First-principles data

Task: estimate the DD-PBE0 on HSE06 geometries result for the Mg–O complex (Mg<sub>Si</sub>–O<sub>i</sub>) in 4H-SiC in P6<sub>3</sub>mc (4H polytype, charge -1, spin 1/2, on the quasi-cubic site of Si, about Cs symmetry, nucleus: Si with 4 C at 1.81 to 1.88 Å, 1.81 Å from the atom with the most spin, mean of 2 alike) (remark: the isotropic part lacks core polarization).
Answer: Si-29 contact hyperfine constant 29.1 MHz and anisotropic part b of the silicon-29 hyperfine interaction (where A∥ = a + 2b) 0.69 MHz